First-principles data

crystal; space group; method; remark; ΔH_f [eV per atom]
TiMoAgAl; Pmmm; r2SCAN; -; -0.1
CsK2Au3Br6; C2/m; LDA; doubtful: it includes the strain energy of another functional's geometry; -1.0
AuInTe2; P-4m2, no. 115; r2SCAN; -; -0.3
RbMgAsBr3Cl3; P1, no. 1; LDA; -; -1.5
CuAu-ordered GaAlN2; P-4m2; SCAN; doubtful: it includes the strain energy of another functional's geometry; -1.1
Pb2AlNbO6; P4/mmm, no. 123; r2SCAN; -; -2.4
V6SnSb; Pm-3, no. 200; optB86b-vdW; doubtful: it includes the strain energy of another functional's geometry; -0.2
HfScTa4; F-43m; r2SCAN+rVV10+SOC; -; 0.2
TaSiC2; P6_3mc, no. 186; MS-PBEl; -; 0.1
PtCu; Pmma; PBEsol; -; -0.1
Sr2Zn4AlInSi2; C2, no. 5; r2SCAN+SOC; -; -0.3
SrGe5Te6; C2/m; PET-OMat-S (machine-learned potential); -; -0.3